With r2SCAN meta-GGA, we obtain for monoclinic Ag₂Au₆Zn₃ in C2/m a mean Bader basin volume V_Bader of Ag of 15.8 Å³, a mean Bader basin volume V_Bader of Au of 19.2 Å³ and a mean Bader basin volume V_Bader of Zn of 11.7 Å³.
Calculations on LiPuO2 in P21/c with r2SCAN+U yield a mean Bader basin volume V_Bader of Li of 3.4 Å³, a mean Bader basin volume V_Bader of Pu of 19.6 Å³ and a mean Bader basin volume V_Bader of O of 17.4 Å³.
Calculations on Ba5GaSi2 in I4/mcm with r2SCAN meta-GGA yield a mean Bader basin volume V_Bader of Ba of 35.3 Å³, a mean Bader basin volume V_Bader of Ga of 58.0 Å³ and a mean Bader basin volume V_Bader of Si of 39.4 Å³.
Calculations on monoclinic ScCuZn₁₁ in C2/m with r2SCAN meta-GGA yield a mean Bader basin volume V_Bader of Sc of 12.5 Å³, a mean Bader basin volume V_Bader of Cu of 13.5 Å³ and a mean Bader basin volume V_Bader of Zn of 14.7 Å³.
Calculations on monoclinic CaCoN₃ in C2/m with r2SCAN meta-GGA yield a mean Bader basin volume V_Bader of Ca of 13.3 Å³, a mean Bader basin volume V_Bader of Co of 14.6 Å³ and a mean Bader basin volume V_Bader of N of 15.2 Å³.
Calculations on tetragonal Zn₆InGa₂ in P4/mmm with r2SCAN meta-GGA yield a mean Bader basin volume V_Bader of Zn of 15.1 Å³, a mean Bader basin volume V_Bader of In of 23.0 Å³ and a mean Bader basin volume V_Bader of Ga of 18.8 Å³.
Calculations on triclinic C₇H₈Br₂ in P1̄ with r2SCAN+rVV10 yield a mean Bader basin volume V_Bader of C of 10.7 Å³, a mean Bader basin volume V_Bader of H of 6.7 Å³ and a mean Bader basin volume V_Bader of Br of 35.2 Å³.
With r2SCAN+U+rVV10, we obtain for monoclinic C₄H₆NiO₆ in P2₁/c a mean Bader basin volume V_Bader of Ni of 8.8 Å³, a mean Bader basin volume V_Bader of H of 4.2 Å³, a mean Bader basin volume V_Bader of C of 6.3 Å³ and a mean Bader basin volume V_Bader of O of 14.4 Å³.